DFT results

crystal	space group	functional	principal component of the electric field gradient at the rhodium site [×10²¹ V/m²]	asymmetry parameter η of the Rh EFG tensor
Mg5RhPd4	P4/mmm	r²SCAN	1.65	0.00